Simulation summary

According to BEEF-vdW on rescaled rev-vdW-DF2 geometries, one B atom replacing one Si atom 1.4 Å under the Si-terminated (111) face of NiSi$_2$ (remark: the same calculation in rev-vdW-DF2 missed its lab check on pure metals) has an E$_{form}$(B_Si) with respect to BH$_3$(g) − 3/2 H$_2$(g) and solid Si of 0.65 eV and a ΔE$_{seg}$ (this site minus the equivalent site at 4.6 Å depth) of 0.00 eV.
At the RPBE on rescaled rev-vdW-DF2 geometries level, In in place of one Ni atom 0.7 Å below the Ni-terminated δ-Ni2Si(100) surface (axes b < a < c, In relaxes off the site) (remark: the same calculation in rev-vdW-DF2 missed its lab check on pure metals; the clean slab may be magnetic) shows an In_Ni defect formation energy with chemical potentials from gas-phase InH$_3$ minus 3/2 H$_2$ for In and the ferromagnetic elemental solid for Ni of -1.61 eV.
At the rev-vdW-DF2 level, Ir substituting for one Si atom in the outermost atomic layer of Si-terminated CoSi$_2$(111) (Ir relaxes off the site) (remark: this method missed its lab check on pure metals; the thin clean slab is slightly more stable with its upper planes slid) shows a substitutional formation energy E$_{form}$ (Ir supplied by solid iridium, Si removed to solid silicon) of 0.67 eV and a ΔE$_{seg}$ (this site minus the equivalent site at 6.1 Å depth) of 0.31 eV.
At the rev-vdW-DF2 level, the Si-terminated (021) surface of C49-TiSi$_2$ containing one F-on-Ti point defect at a depth of 4.5 Å (axes a < c < b, F relaxes off the site) (remark: this method missed its lab check on pure metals; the real surface would probably be partly covered by its own adatoms) shows a ΔE for host + HF(g) → host with F replacing one Ti + ½ H$_2$(g) + Ti(s) of 4.00 eV.
According to r2SCAN+rVV10 on rescaled rev-vdW-DF2 geometries, Ge_Rh in Rh(100) (site depth 3.7 Å) (remark: the same calculation in rev-vdW-DF2 missed its lab check on pure metals) has a substitutional formation energy E$_{form}$ (Ge supplied by solid germanium, Rh removed to solid rhodium) of -0.67 eV.
At the rev-vdW-DF2 level, the RuAl(100) slab with one Cu atom substituted at the Ru site 4.3 Å below its Al-terminated surface (remark: this method missed its lab check on pure metals) shows a substitutional formation energy E$_{form}$ (Cu supplied by solid copper, Ru removed to solid ruthenium) of 0.18 eV.
According to BEEF-vdW on rescaled rev-vdW-DF2 geometries, Cu in place of one Al atom 5.3 Å below the Al-terminated Al3Ta(110) surface (remark: the same calculation in rev-vdW-DF2 missed its lab check on pure metals) has a substitutional formation energy E$_{form}$ (Cu supplied by solid copper, Al removed to solid aluminum) of 0.54 eV.
At the r2SCAN+rVV10 on rescaled rev-vdW-DF2 geometries level, one Sn atom filling a single Si vacancy 0.6 Å beneath the Co/Si-terminated (100) facet of CoSi (Sn relaxes off the site) (remark: the same calculation in rev-vdW-DF2 missed its lab check on pure metals; the slab may have a lower magnetic state; the clean slab may be magnetic) shows a Sn-for-Si substitution energy vs. α-Sn(s) and Si(s) of 1.04 eV.
According to BEEF-vdW on rescaled rev-vdW-DF2 geometries, one Sn atom filling a single Si vacancy 0.3 Å beneath the Ni/Si-terminated (111) facet of NiSi (axes b < a < c) (remark: the same calculation in rev-vdW-DF2 missed its lab check on pure metals) has a Sn-for-Si substitution energy vs. α-Sn(s) and Si(s) of -0.26 eV and a ΔE$_{seg}$ (this site minus the equivalent site at 4.9 Å depth) of -1.50 eV.
At the RPBE on rescaled rev-vdW-DF2 geometries level, Zn in place of one W atom 3.1 Å below the W(100) surface (remark: the same calculation in rev-vdW-DF2 missed its lab check on pure metals) shows a substitutional formation energy E$_{form}$ (Zn supplied by solid zinc, W removed to solid tungsten) of 1.14 eV and a ΔE$_{seg}$ (this site minus the equivalent site at 4.6 Å depth) of -0.31 eV.
According to RPBE on rescaled rev-vdW-DF2 geometries, the Pt_Ru defect 4.2 Å beneath the CsCl-type RuSi(110) surface with mixed Ru/Si termination (remark: the same calculation in rev-vdW-DF2 missed its lab check on pure metals) has a substitutional formation energy E$_{form}$ (Pt supplied by solid platinum, Ru removed to solid ruthenium) of 0.69 eV.
At the RPBE on rescaled rev-vdW-DF2 geometries level, the IrSi(011) slab with one Sb atom substituted at the Ir site 0.8 Å below its Si-terminated surface (axes b < a < c, Sb relaxes off the site) (remark: the same calculation in rev-vdW-DF2 missed its lab check on pure metals; metastable, as the impurity lies lower away from the site) shows an E$_{form}$(Sb_Ir) with respect to SbH$_3$(g) − 3/2 H$_2$(g) and solid Ir of -0.27 eV.